MgYZnGe2 [P3m1] was studied in HSE, where its elastic stiffness constant C33 equals 97.27 GPa, its elastic stiffness constant C44 equals 27.55 GPa, its Poisson's ratio (Voigt–Reuss–Hill average) equals 0.307, its polycrystalline longitudinal sound velocity equals 4.599 km s⁻¹, its polycrystalline transverse sound velocity equals 2.428 km s⁻¹ and its elastic-constant Debye temperature T_D equals 289.7 K.